First-principles data

Within RPBE//r2SCAN+rVV10, the reaction O-MoCl4* + H2S → O-MoCl3(SH)* + HCl (co-reactant's ligand exchange; following O-H* + MoCl5 → O-MoCl4* + HCl; the grafted Mo is bonded to one O of the surface) on α-cristobalite SiO2(101) with 4.9 single silanols per nm² (1.63 nm² cell) (remark: r2SCAN+rVV10 missed its lab check on barriers) is found to have an activation barrier (largest rise from a minimum to a saddle) of 0.69 eV, a transition-state energy (relative to the separated reactants) of 0.71 eV and a reverse barrier (largest rise from a minimum to a saddle) of 0.66 eV.
The reaction Ga(CH3)2* → GaCH3* + CH3* (decomposition of an adsorbed fragment; the group's CH3 moves to a surface Ge atom that is three or more bonds from its site, and its Ga atom bonds to a surface Ge atom that is bonded to its site) at neighbouring atoms of two dimers in one row (Ge-Ga(CH3)2 and Ge-CH3) on otherwise unpassivated Ge(001)-(2×1) (cell cross-section 2.56 nm² parallel to the surface) was studied in r2SCAN+rVV10 (remark: this method missed its lab check on barriers; a lower path may exist; the surface rearranged as it relaxed), where its activation barrier equals 0.61 eV and its reverse barrier equals 0.99 eV.
Within HSE06-D3(BJ)//r2SCAN+rVV10, the reaction SiCl4(g) + H* → SiCl3* + HCl(g) (exchange with a surface group; the two bonds swap partners) at a surface Si atom on Si(001)-(2×1):H (cell cross-section 2.36 nm² parallel to the surface) (remark: not checked against measurements) is found to have an activation barrier (from the adsorbed state) of 1.99 eV, a transition-state energy (relative to the separated reactants) of 1.54 eV, a reverse barrier (from the adsorbed products) of 1.57 eV and an overall barrier (largest rise from any state to a later one, desorption included) of 1.99 eV.